Computed values

* Sr3Cu3(PO4)4 (space group C2/c), (100) surface, ending in O over Sr, from the bulk band edges: DFT-r2SCAN ionization energy 5.04 eV
* SnTe₂S₆ (201̄) (space group C2/m), terminated by 2 S over S, from the bulk band edges: r²SCAN+rVV10 ionization energy 6.07 eV
* AlInCu₂Te₄ (001) (space group I4̄2m), terminated by a half-occupied layer of Cu over 2 Te, from the bulk band edges: r²SCAN+rVV10 ionization energy 4.64 eV
* keatite (silicon(IV) oxide), (001)-oriented surface, terminated by a half-occupied layer of O over a half-occupied layer of O, O, 3 Si, O, 2 O, 2 O, O, 3 Si, O, 2 O, 2 O, O, 3 Si, O and 2 O, from the bulk band edges: DFT-r2SCAN ionization energy 10.07 eV; vs expt.: SiO2 (amorphous): ionisation energy = 9.4 eV
* In5As3S3 (space group Pmm2), (010) surface, ending in InAs over InS, from the bulk band edges: DFT-HSE06 ionization energy 5.44 eV
* copper metagermanate (112̄0) (space group R3̄), terminated by O over O and Ge, from the bulk band edges: DFT-r2SCAN ionization energy 7.40 eV
* Fe₄BaO₇ (101̄1) (space group P6₃/m), terminated by a half-occupied layer of O over Ba (out of BaO₂), 2 O (out of BaO₂), Fe, Fe, O, a half-occupied layer of O and Fe, from the bulk band edges: DFT-HSE06 ionization energy 6.47 eV
* Cd5ZnO6 (space group C2/m), (10-1) surface, ending in O over Cd5ZnO4, from the bulk band edges: DFT-r2SCAN ionization energy 4.92 eV
* CaSrSi (001) (space group Pnma), terminated by Sr over Si, from the bulk band edges: DFT-r2SCAN ionization energy 2.49 eV
* Sn₅MgTe₆ (010) (space group C2/m), terminated by Sn₂Te₂ over MgSnTe₂, from the bulk band edges: r²SCAN+rVV10 ionization energy 4.47 eV
* SrTe3O8 (space group P42/m), (100) surface, ending in half a plane of O over Te, from the bulk band edges: DFT-HSE06 ionization energy 7.04 eV
* Ba₃P₂O (010) (space group Pbam), terminated by Ba over O, from the bulk band edges: r²SCAN+rVV10 (remark: The ionisation energy lies outside the usual range, so it may be wrong) ionization energy 1.42 eV
* inverse spinel magnesium ferrite (001) (space group Imma), terminated by a half-occupied layer of Fe₂O₄ over Fe, from the bulk band edges: r²SCAN+U ionization energy 7.80 eV
* cubic rubidium trifluorocadmate (100), terminated by RbF over CdF₂, from the bulk band edges: DFT-HSE06 ionization energy 7.07 eV
* MgSrBaSbP (100) (space group Cmc2₁), terminated by MgSrBaSbP over MgSrBaSbP, from the bulk band edges: r²SCAN+rVV10 ionization energy 3.40 eV
* Cd4BeS5 (space group I-4), (132) surface, ending in S over Cd4BeS3, from the bulk band edges: DFT-r2SCAN ionization energy 6.37 eV
* Cs3B6H12Se4Br (space group P63mc), (10-10) surface, ending in 2 H over Se, B, half a plane of H, B2H2 and Se, from the bulk band edges: DFT-HSE06 ionization energy 7.16 eV
* RuAgF₆ (011̄2) (space group R3̄), terminated by F over 2 F, from the bulk band edges: DFT-r2SCAN ionization energy 7.85 eV
* Rb₂Cu(H₂P₂O₇)₂·2H₂O (100) (space group P1̄), terminated by H (out of HO) over O (out of HO) and Rb, from the bulk band edges: DFT-HSE06 ionization energy 7.23 eV
* gamma-cupric molybdate (011̄), terminated by 3 O over O, from the bulk band edges: DFT-r2SCAN ionization energy 6.23 eV
* Sb3AsTe6 (space group P21/m), (10-1) surface, ending in Te over Sb, Te and Sb, from the bulk band edges: r²SCAN+rVV10 ionization energy 4.61 eV
* BiHSe₂O₆ (010) (space group Cmc2₁), terminated by O over H, from the bulk band edges: DFT-HSE06 ionization energy 7.68 eV
* AlInAg₂Te₄ (001) (space group I4̄), terminated by a half-occupied layer of AgIn over 2 Te, from the bulk band edges: DFT-HSE06 ionization energy 5.90 eV
* VSrN₂ (100) (space group P2₁/c), terminated by Sr over N, from the bulk band edges: DFT-r2SCAN ionization energy 2.11 eV
* Rb2NaMnO4 (space group P21/m), (10-1) surface, ending in Rb over O, from the bulk band edges: r²SCAN+U ionization energy 3.17 eV
* Sn₂Zn₂Sb₃As (100) (space group C2), terminated by a half-occupied layer of Sb over ZnSn, from the bulk band edges: DFT-HSE06 ionization energy 4.81 eV
* Gd₅La₃O₁₂ (101) (space group I2₁2₁2₁), terminated by GdO over O and Gd₂O₂, from the bulk band edges: DFT-HSE06 ionization energy 5.51 eV
* Ta₃LiO₈ (010) (space group C2/c), terminated by 2 O over 2 O and Ta, from the bulk band edges: DFT-HSE06 ionization energy 8.91 eV
* antifluorite dipotassium hexachloroplatinate (331), terminated by 2 Cl (out of KCl₃) over KCl (out of KCl₃) and Pt, from the bulk band edges: r²SCAN+rVV10 ionization energy 7.37 eV
* GaInZn₃O₆ (112̄0) (space group R3m), terminated by GaInZn3O6 over GaInZn3O6, from the bulk band edges: DFT-HSE06 ionization energy 6.85 eV
* Al₄CdO₇ (111) (space group C2/c), terminated by O over Cd, Al and O, from the bulk band edges: DFT-HSE06 ionization energy 8.34 eV
* Co(BF4)F (space group C2/c), (100) surface, ending in F over F and CoBF, from the bulk band edges: DFT-HSE06 ionization energy 8.42 eV